Rb2CuScF6 [Fm-3m] by HSE06 hybrid DFT → theoretical band gap 3.85 eV
Li3AgS2 [P42/mcm] by r2SCAN meta-GGA → formation energy -1.15 eV/atom